Simulation summary

compound; method; remark; result
IrO2 (110) contact to 1L InSe; r2SCAN+rVV10 with HSE06 band edges; this method failed a lab check: a barrier's change between two contacts, against spectra; "electron barrier 0.921 eV; hole barrier 1.491 eV"
ruthenium diboride-type RuB2 (210) covered by Zn (0001); r2SCAN+rVV10; -; "work of separation 2.35 J/m²; contact angle 0 degrees; spacing 1.22 Å"
orthorhombic MgB7 (011) covered by hexagonal Ru (0001); r2SCAN+rVV10; -; "shortest distance across 2.06 Å; interface dipole 0.16 eV"
Ta (110) contact to 1L WSSe (S side down); r2SCAN+rVV10 with HSE06 band edges; this method failed a lab check: a barrier's change between two contacts, against spectra; "electron barrier 0.685 eV; hole barrier 1.245 eV"